First-principles data

| compound | space group | system | theory | remark | defect formation energy [eV] |
|---|---|---|---|---|---|
| Mg2ScTaO6 | R3 | neutral vacant Sc site (Va_Sc), 40-atom cell, from the pure elements | r²SCAN | - | 13.80 |
| Au3In4Sn2 | P-3m1 | neutral Sn self-interstitial (Sn_i), 36-atom cell, from the pure elements | r2SCAN+SOC | doubtful: it includes the strain energy of another functional's geometry | 2.20 |
| RaWF6 | R-3m | neutral F interstitial, 24-atom cell, from the pure elements | PBEsol | doubtful: it relaxed to a cell whose proportions differ from the given one's by over 8% | -3.99 |
| InGa4BP6 | P1 | neutral vacant P site (Va_P) (site 6 of 6), 24-atom cell, from the pure elements | HSE06 | doubtful: it includes the strain energy of another functional's geometry | 1.79 |
| In2SbBi | P-4m2 | neutral Sb-on-In antisite defect (Sb_In), 32-atom cell, from the pure elements | r²SCAN | - | 1.50 |
| Mg6YTi | P4/mmm | neutral Ti-on-Y antisite defect (Ti_Y), 32-atom cell, from the pure elements | HSE06 | doubtful: it includes the strain energy of another functional's geometry | 0.92 |
| CuSn2GaO4 | C2/m | neutral vacant Cu site (Va_Cu), 32-atom cell, from the pure elements | HSE06 | doubtful: it includes the strain energy of another functional's geometry | 1.30 |
| ordered Mg0.5Zn0.5Sc | P4/mmm | neutral Sc-on-Zn antisite defect (Sc_Zn), 32-atom cell, from the pure elements | r²SCAN | - | 1.47 |
| ordered Ga0.625Al0.375As0.125Sb0.875 | Pmm2 | neutral Ga-on-Al antisite defect (Ga_Al) (site 2 of 3), 32-atom cell, from the pure elements | HSE06 | doubtful: it includes the strain energy of another functional's geometry | 0.06 |
| Ge10Si5C | P1 | neutral vacant Ge site (Va_Ge) (site 10 of 10), 32-atom cell, from the pure elements | PET-OMat-S (machine-learned potential) | - | 2.18 |
| Ti3AuH3 | Pm-3n | neutral Ti-on-Au antisite defect (Ti_Au), 28-atom cell, from the pure elements | r2SCAN+SOC | doubtful: it includes the strain energy of another functional's geometry | 1.93 |
| ZrRuSi | Cc | neutral Si vacancy (next to 3 Ru and 6 Zr), 36-atom cell, from the pure elements | vdW-DF3-opt1 | doubtful: it includes the strain energy of another functional's geometry | 3.86 |
| Pb2CdSe3 | P-3m1 | neutral Cd self-interstitial (Cd_i), 24-atom cell, from the pure elements | HSE06 | - | 2.20 |
| Ni2InSn | Pmm2 | neutral Ni-on-Sn antisite defect (Ni_Sn) (site 2 of 3), 24-atom cell, from the pure elements | BEEF-vdW | doubtful: it includes the strain energy of another functional's geometry | 1.66 |
| Pt2Se3 | C2/m | neutral Se interstitial, 30-atom cell, Se-rich | r2SCAN+D3(BJ) | - | 2.23 |
| LaRhSn5 | P4/mmm | neutral Rh-on-La antisite defect (Rh_La), 28-atom cell, from the pure elements | SOGGA | doubtful: it includes the strain energy of another functional's geometry | 2.84 |
| MoCrPt14 | P4/mmm | neutral vacant Pt site (Va_Pt) (site 3 of 5), 32-atom cell, from the pure elements | r²SCAN | - | 1.67 |
| CsRbK2OI2 | I4mm | neutral Cs-on-Rb antisite defect (Cs_Rb), 35-atom cell, from the pure elements | PBEsol | - | -0.14 |
| ordered In0.6Ga0.4P0.8Sb0.2 | P1 | neutral Ga-on-Sb antisite defect (Ga_Sb), 40-atom cell, from the pure elements | HSE06 | doubtful: it includes the strain energy of another functional's geometry | 1.90 |
| Sc2AuGa3 | P3m1 | neutral Sc interstitial, 36-atom cell, from the pure elements | r2SCAN+SOC | doubtful: it includes the strain energy of another functional's geometry | 2.29 |
| Sr4MoAlO8 | Cmmm | neutral vacant Sr site (Va_Sr) (site 1 of 2), 28-atom cell, from the pure elements | BEEF-vdW | doubtful: it includes the strain energy of another functional's geometry | 3.79 |
| ordered Mg0.4Cd0.6S | R3m | neutral vacant S site (Va_S) (site 5 of 5), 30-atom cell, from the pure elements | HSE06 | doubtful: it includes the strain energy of another functional's geometry | 4.00 |
| IrPtGe2 | P2_1/m | neutral vacant Pt site (Va_Pt), 32-atom cell, from the pure elements | vdW-DF2 | doubtful: it includes the strain energy of another functional's geometry | 0.15 |
| TaP | I4_1md | neutral N interstitial defect (N_i), 36-atom cell, P-rich | OFR2 | doubtful: it includes the strain energy of another functional's geometry | 1.17 |
| FeRh2S4 | I4_1/amd | neutral C interstitial defect (C_i), 28-atom cell, from the pure elements | LDA | doubtful: it includes the strain energy of another functional's geometry | 2.13 |
| BaYB12 | P4/mmm | neutral B vacancy (site 1 of 3), 28-atom cell, from the pure elements | LDA | doubtful: it includes the strain energy of another functional's geometry | 4.24 |
| Bi3SbS2Te4 | P1 | neutral vacant Bi site (Va_Bi) (next to 4 S and 2 Te), 30-atom cell, from the pure elements | rVV10 | - | 2.20 |
| Pd6Ag5Sn | P2/m | neutral vacant Pd site (Va_Pd) (next to 6 Ag, 4 Pd and 2 Sn), 24-atom cell, from the pure elements | r2SCAN+D3(BJ) | - | 1.24 |
| Ru3PtGa4 | R-3m | neutral Pt vacancy, 32-atom cell, from the pure elements | PBEsol | - | 2.11 |
| PdNi5Se8 | I-4m2 | neutral vacant Se site (Va_Se) (next to 4 Ni), 28-atom cell, from the pure elements | OFR2 | doubtful: it includes the strain energy of another functional's geometry | 1.90 |
| BaCaLa2Rh | P4/mmm | neutral Ba vacancy, 30-atom cell, from the pure elements | PBEsol | - | 1.06 |
| ThPtIn | P-62m | neutral Pt-on-Th antisite defect (Pt_Th), 27-atom cell, from the pure elements | PBEsol | - | 2.41 |